hybrid DFT (HSE06) gives a H interstitial defect in wurtzite beryllium oxide [P6$_3$mc] (q = -1) an on-site force constant of H (softest direction) of 10.3 eV/Å², an on-site force constant of H (intermediate direction) of 15.6 eV/Å² and an on-site force constant of H (stiffest direction) of 15.6 eV/Å².
r2SCAN ΔSCF gives a Zn atom (neighbours O at 1.89, 1.95, 1.97 and 2.02 Å; nearest metal In at 2.99 Å) in non-crystalline In–Ga–Zn oxide with [In]:[Ga]:[Zn] = 2:1:1 (defect-free quenched configuration #5) (remark: not checked against measurements; a learned potential made the glass) a core-level Zn 2p binding-energy shift (relative to its element's mean in the defect-free film) of 0.15 eV.
HSE06 on r2SCAN geometries gives an O atom (bonded to 1 In and 2 Zn; 2.97 Å from the defect) at interstitial H (charge -1; as H on metal; nearest metals Zn at 1.6 Å, In at 2.0 Å, Ga at 2.9 Å, Ga at 3.1 Å and In at 3.3 Å) in amorphous InGaZnO4 of low density (5.24 g/cm³) (remark: such values missed their lab check; a learned potential made the glass; usually not the lowest form at this charge) a quadrupole coupling C_Q of ¹⁷O of 5.93 MHz.
ωB97X-D3(BJ) gives gaseous GePhCl3⁻ (doublet, anion of: trichloro(phenyl)germane) a zero-point energy of 2.570 eV.